Simulation summary

compound  symmetry  theory  result
CdZn2BeTe4  P-4m2  r²SCAN with spin-orbit coupling  split-off energy Δ0 at the VBM in r²SCAN 0.828 eV; VBM spin splitting (r2SCAN) 0.000 meV; linear spin-splitting coefficient at the valence band maximum (r2SCAN) 0.07 eV Å; Rashba contribution to the spin texture at the valence band edge (r2SCAN) 0.00 %; spin splitting at the bottom of the conduction band with the r2SCAN meta-GGA 0.000 meV
LaSr₂O₃(031) surface  Immm  r²SCAN  electron work function 3.1 eV